At the hybrid DFT (HSE06) level, NaLaO2 (sodium lanthanum oxide) (space group Pmmn) shows a calculated E_gap of 5.06 eV.